crystal, symmetry, case, functional, result, experiment
MoSeTe, R3m, -, PET-OMat-S+D3(BJ) (machine-learned potential), mean atomic volume 21.8 Å³ per atom, -
Os, P63/mmc, at 1.5 GPa, DFT (PBEsol), θ_D from elastic constants 486.9 K, Os (P63/mmc) at ambient pressure: Debye temperature = 500 K (0 K)
hexagonal close-packed zinc, -, pressurized to 15 GPa, DFT (PBEsol), (V − V_0)/V_0 -11.72 %, -
9R Li, R-3m, -, DFT (PBEsol), basal-plane ρ_e-ph at 300 K 10.33 μΩ-cm; phonon-induced electrical resistivity in the c direction at 300 K 10.05 μΩ-cm; e-ph coupling constant 0.385; electron mean free path (EMFP) at 300 K 10.09 nm, "Li (Im-3m): resistivity = 8.55 μΩ cm (273 K, conductivity); Li (phase not stated): electron–phonon coupling constant = 0.4 (recommended thermodynamic lambda)"